an N dangling bond (backed by two Si) near the interface of Si3N4 on Si(001), 3.0 Å into the amorphous Si3N4 from interface 1, total charge 0, reaction: N-H + H′2 → N-H′ + HH′
functional: r2SCAN + harmonic transition-state theory
remark: one path at one site in one model; only H's modes are counted; no tunnelling; not checked against measurements
kinetic isotope effect on the forward rate, hydrogen over deuterium (at 125 °C): 2.4
kinetic isotope effect on the forward rate, hydrogen over deuterium (at 400 °C): 2.3

trivalent Si center back-bonded to two Si atoms and one O atom near the Si(001)/HfSiO4 interface, 0.6 Å into the Si from interface 2, the lower (001) face of Si against HfSiO4, total charge 0, reaction: Si-Cl + H2O → Si-OH + HCl
functional: r2SCAN + harmonic transition-state theory
remark: one path at one site in one model; more than one step, with one saddle converged; only H's modes are counted, with one too many at the saddle; no tunnelling; not checked against measurements
kinetic isotope effect on the forward rate, hydrogen over deuterium (at 125 °C): 2.1
kinetic isotope effect on the forward rate, hydrogen over deuterium (at 400 °C): 1.5
kinetic isotope effect on the reverse rate, hydrogen over deuterium (at 125 °C): 1.0
kinetic isotope effect on the reverse rate, hydrogen over deuterium (at 400 °C): 1.0

two-Al-backed O dangling-bond trap near the amorphous Al2O3/single-layer MoS2 interface, 1.6 Å into the amorphous Al2O3 from interface 1, total charge 0, reaction: O-H + H′2 → O-H′ + HH′
functional: r2SCAN+rVV10 + harmonic transition-state theory
remark: one path at one site in one model; an end point may not be fully relaxed; more than one step, with one saddle converged; the path dips below its start; only H's modes are counted; no tunnelling; not checked against measurements
kinetic isotope effect on the forward rate, hydrogen over deuterium (at 125 °C): 3.6
kinetic isotope effect on the forward rate, hydrogen over deuterium (at 400 °C): 2.4

oxygen vacancy near the HfO2/Ge(001) interface, 1.2 Å into the amorphous HfO2 from interface 1, the upper (001) face of Ge against HfO2, total charge +1, reaction: H in the O vacancy → the vacancy + H on a nearby anion
functional: r2SCAN + harmonic transition-state theory
remark: one path at one site in one model; only H's modes are counted; no tunnelling; not checked against measurements
kinetic isotope effect on the forward rate, hydrogen over deuterium (at 125 °C): 2.4
kinetic isotope effect on the forward rate, hydrogen over deuterium (at 400 °C): 1.8